Calculated properties

Cu2As4S3Cl2 (space group P21/m) by r2SCAN+rVV10 -> elastic constant (C46) 0.3 GPa
Cu2S (space group R-3m) by r2SCAN -> elastic constant (C11) 73.0 GPa, elastic constant (C12) 46.7 GPa, elastic constant (C13) 0.2 GPa, elastic constant (C33) 25.5 GPa, elastic constant (C44) 15.7 GPa, elastic constant (C14) 11.4 GPa
AgV2O6 (space group P-1) by r2SCAN -> elastic constant (C11) 248 GPa, elastic constant (C12) 95.3 GPa, elastic constant (C13) 70.6 GPa, elastic constant (C22) 162 GPa, elastic constant (C23) 63.0 GPa, elastic constant (C33) 137 GPa
NaCaLaF6 (space group P3) by r2SCAN -> elastic constant (C11) 123 GPa, elastic constant (C12) 49.5 GPa, elastic constant (C13) 56.4 GPa, elastic constant (C33) 140 GPa, elastic constant (C44) 44.3 GPa, elastic constant (C14) -1.5 GPa
Li2BeSiO4 (space group C2221) by r2SCAN -> elastic constant (C11) 196 GPa, elastic constant (C12) 47.9 GPa, elastic constant (C13) 82.0 GPa, elastic constant (C22) 202 GPa, elastic constant (C23) 87.5 GPa, elastic constant (C33) 214 GPa
Ba4Cu3Si20 (space group Pm-3n) by r2SCAN -> elastic constant (C11) 131 GPa, elastic constant (C12) 55.2 GPa, elastic constant (C44) 49.4 GPa
Mg9In2Al (space group P4/mmm) by r2SCAN -> elastic constant (C11) 73.1 GPa, elastic constant (C12) 33.3 GPa, elastic constant (C13) 31.7 GPa, elastic constant (C33) 73.6 GPa, elastic constant (C44) 27.0 GPa, elastic constant (C66) 27.5 GPa
C14H4N4F6 (space group P-1) by r2SCAN+rVV10 -> elastic constant (C44) 3.3 GPa, elastic constant (C55) 8.5 GPa, elastic constant (C66) 5.7 GPa, elastic constant (C14) -0.1 GPa, elastic constant (C15) -1.2 GPa, elastic constant (C16) 0.5 GPa
Nb2Si (space group P-62m) by r2SCAN -> elastic constant (C11) 274 GPa, elastic constant (C12) 181 GPa, elastic constant (C13) 144 GPa, elastic constant (C33) 268 GPa, elastic constant (C44) 103 GPa
Y2Cu(SO4)2(TeO3)2 (space group P-1) by r2SCAN -> elastic constant (C11) 129 GPa, elastic constant (C12) 25.8 GPa, elastic constant (C13) 41.5 GPa, elastic constant (C22) 107 GPa, elastic constant (C23) 41.0 GPa, elastic constant (C33) 88.5 GPa
WIr2Zn2 (space group Cmmm) by r2SCAN (remark: elastically unstable) -> elastic constant (C44) -55.0 GPa, elastic constant (C55) 93.9 GPa, elastic constant (C66) 109 GPa
YAu6Ga (space group C2/m) by r2SCAN -> elastic constant (C11) 182 GPa, elastic constant (C12) 113 GPa, elastic constant (C13) 92.9 GPa, elastic constant (C22) 135 GPa, elastic constant (C23) 108 GPa, elastic constant (C33) 129 GPa
Si2As2O7 (space group P-1) by r2SCAN+rVV10 -> elastic constant (C11) 54.5 GPa, elastic constant (C12) 30.3 GPa, elastic constant (C13) 11.3 GPa, elastic constant (C22) 57.6 GPa, elastic constant (C23) 2.9 GPa, elastic constant (C33) 28.9 GPa
C7H7LiO4 (space group P21/c) by r2SCAN+rVV10 -> elastic constant (C11) 23.6 GPa, elastic constant (C12) 14.4 GPa, elastic constant (C13) 11.0 GPa, elastic constant (C22) 20.8 GPa, elastic constant (C23) 14.0 GPa, elastic constant (C33) 24.9 GPa
La2Mn3RhP4 (space group P-4m2) by r2SCAN -> elastic constant (C11) 165 GPa, elastic constant (C12) 47.5 GPa, elastic constant (C13) 64.3 GPa, elastic constant (C33) 74.8 GPa, elastic constant (C44) 31.2 GPa, elastic constant (C66) 45.7 GPa
Hf2TiSe6 (space group C2/m) by r2SCAN+rVV10 -> elastic constant (C11) 40.1 GPa, elastic constant (C12) 17.1 GPa, elastic constant (C13) 38.8 GPa, elastic constant (C22) 122 GPa, elastic constant (C23) 18.0 GPa, elastic constant (C33) 57.9 GPa